Calculated properties

formula & system & functional & remark & core-level Zn 2p3/2 binding energy (from the vacuum level of the adsorbate-free surface, calibrated to one measured line) [eV] \\
\hline
bare m-ZrO$_2$($\bar{1}$11) surface & Zn atom (bonded to 3 O of the surface) of the adsorbed product of the step ZnEt* → Zn* + Et* (earlier: ZnEt2 dissociates at its bond to Et), coverage 0.75 per nm² & HSE06 ΔSCF on r2SCAN+rVV10 geometries & its lab check passed, but had no case like this; its calibration, in a metal, may not carry over; the product may have lower forms; less sure, as electrons probably drifted into a level that the hole pulls down & 1028.04 \\
InGaZnO$_4$ (amorphous, 6.9 surface OH per nm²) & surface Zn atom (bonded to 4 O; 2.5 Å below the adsorbate-free surface's top heavy atom) beside the adsorbed product of the step O-HfCl3* + H2O → O-HfCl2(OH)* + HCl (earlier: HfCl4 binds at O-H and loses Cl as HCl), coverage 0.86 per nm² & PBEsol ΔSCF on r2SCAN+rVV10 geometries & its lab check passed, but had no case like this; one small patch, and a learned potential made the glass; the surface is metastable, as it has a lower form; its calibration, in a metal, may not carry over; the product may have lower forms & 1025.89 \\